DFT results

DFT (r2SCAN) predicts that a Si dangling bond (backed by two Si and one Ge, a model of the Pb1 centre) with added F near the interface of SiO2/Si0.75Ge0.25(001) strained to Si (1.0 Å into the Si0.75Ge0.25 from interface 1) (remark: one site in one model; the site was built around H, so may be tight; a lower structure may be missing; not checked against measurements) has a binding energy (positive if bound) relative to interstitial F 8.4 Å into the Si0.75Ge0.25 (Fermi level at the VBM of Si0.75Ge0.25) of 2.49 eV, a binding energy (positive if bound) relative to interstitial F 8.4 Å into the Si0.75Ge0.25 (Fermi level at mid-gap of Si0.75Ge0.25) of 2.77 eV and a binding energy (positive if bound) relative to interstitial F 8.4 Å into the Si0.75Ge0.25 (Fermi level at the CBM of Si0.75Ge0.25) of 2.59 eV.